[r²SCAN+rVV10] Ba3Pd2As2 in Immm: permittivity at 633 nm (ε1) = 11, permittivity at 633 nm (ε2) = 11
[r²SCAN shifted to the HSE06 gap] LiBiAs2O7 in C2: refractive index at 589 nm (at 13° from c) = 1.94, refractive index at 589 nm (along b) = 1.96, refractive index at 589 nm (at 22° from a) = 1.98
[r²SCAN+U] V2(PO4)3 in P-1: energy above hull = 25 meV/atom, density = 2.99 g/cm³
[r²SCAN+rVV10] CsCuPuCl6 in C2: site moments (Cu) = -0.40 μB, site moments (Pu) = 4.33 μB